Crystal  System  Theory  Remark  Result
reaction Ru(CH3C(O)CHC(CH2)O)(acac)(CO)2* → Ru(acac)(CO)2* + CH3C(O)CHC(CH2)O* on Ru(0001)  acac: acetylacetonate  rev-vdW-DF2  this method puts whole depositions too far uphill  reaction energy (each species adsorbed separately) -0.63 eV
Si0.5Ge0.5(100)-(2×1) with its dimer atoms each bearing one F  etch step (*Si)SiF3 + F(g) → *Si• + SiF4(g) (F• breaking the last Si-Si back bond; once the site has reacted with 2 F2), at a site where one Si atom starts bonded to F at 1.56, F at 1.59, F at 1.60, Si at 2.34 Å, 1.22 nm² cell  HSE06-D3(BJ)//r2SCAN+rVV10  not checked against measurements; one random arrangement of the alloy  reaction energy (from the separated reactants to the separated products) -4.06 eV
reaction Ir(CH2CHCCH2)(Cp)* → Ir(Cp)* + CH2CHCCH2* on Ir(211)  -  RPBE//rev-vdW-DF2  this method puts whole depositions too far uphill  reaction energy (each species adsorbed separately) -0.49 eV
reaction H2* + Cl* → HCl* + H* on Si-terminated ZrSi2(021) (axes c < a < b)  -  optB88-vdW//rev-vdW-DF2  not checked against measurements  reaction energy (each species adsorbed separately) 1.02 eV
IrH(PF3)2* dissociation to Ir(PF3)2* + H* on the IrAl(110) surface exposing both Al and Ir  -  r2SCAN+rVV10//rev-vdW-DF2  this method puts whole depositions too far uphill  reaction energy (each species adsorbed separately) -0.36 eV
amorphous Si3N4 with 4.3 × 10¹⁴ F/cm² and 4.3 × 10¹⁴ NH/cm²  reaction N-H* + HfCp(NMe2)3 → N-Hf(C5H5)(NMe2)2* + HNMe2 (HfCp(NMe2)3 = (cyclopentadienyl)tris(dimethylamido)hafnium), 1.16 nm² cell  HSE06-D3(BJ)//r2SCAN+rVV10  not checked against measurements; its edge-sharing tetrahedra may be unusually reactive; one patch of a glass that a learned potential made; the slab has a lower form  reaction energy (from the separated reactants to the separated products, with the surface annealed) -1.15 eV
the reaction SiBrCH3* → SiCH3* + Br* on Si-terminated TaSi2(10-12)  -  rev-vdW-DF2  not checked against measurements  reaction energy (each species adsorbed separately) -0.78 eV
the reaction H2* + I* → HI* + H* on Al-terminated θ-CuAl2(001)  -  RPBE//rev-vdW-DF2  not checked against measurements  reaction energy (each species adsorbed separately) 1.31 eV
bond scission of adsorbed CH3NHCHC that gives CH2NHCHC* and H* on nickel (111)  -  rev-vdW-DF2  not checked against measurements  reaction energy (each species adsorbed separately) 0.15 eV
H-terminated Si0.75Ge0.25(001)-(2×1) apart from the reaction site, pseudomorphically strained to Si (−1.0%)  reaction Cl* + H* → HCl(g) (recombinative desorption) at the two atoms of one dimer (Si-Cl and Ge-H), 2.36 nm² cell  ωB97M-V//r2SCAN+rVV10 with a CCSD(T) cluster correction  not checked against measurements; one random arrangement of the alloy  reaction energy (to the separated products) 2.66 eV
clean GaAs(001)-c(4×4)β surface  reaction Zn(CH3)2(g) → ZnCH3* + CH3* (dissociative adsorption) at the two atoms of one dimer (bare As and bare As), the dimer is the middle one of its block, 1.28 nm² cell  HSE06-D3(BJ)//r2SCAN+rVV10  not checked against measurements; other bonds change too  reaction energy (from the separated reactants to the product) -1.37 eV
amorphous LaAlO3 network  reaction La-O + NH3 → La-NH2 + H-O of one molecule with one La-O bond, at one 2.45 Å bond picked as typical, with the attacked La bonded to 6 O, and the leaving O to 1 Al and 3 La at angles of 99°, 112° and 121° to the bond  r2SCAN+rVV10  this method missed its lab check on reaction energies; a learned potential made the glass; other bonds change too; the search is unsure in glasses with a metal; the attacked bond doesn't fully break  reaction energy (from the free gas and the empty glass, negative if favourable) 1.65 eV